Simulation summary

GGA-PBEsol predicts that V2Ni2PtPd in Pmm2 (-1% biaxial strain in the (100) plane) has an electronic DOS in a window of about ±0.2 eV centered on the Fermi energy of 0.838 states/eV per atom, a strain energy E_s of 3.385 meV atom⁻¹ and a mean biaxial stress (tension positive) of -4.331 GPa.
GGA-PBEsol gives Cs2CuF6K in Fm-3m, No. 225 (-2.4% biaxial strain in the (111) plane) (remark: without LO-TO splitting) an ω_max(Γ) of 482 1/cm.
PET-OMAD-S (machine-learned potential) predicts that GaAl2N2Sb in P21 has an average volume per atom of 14.9 Å^3/atom.
DD-RSH-CAM predicts that NaTlIn2Cl4 in P2/m has a theoretical band gap of 2.78 eV.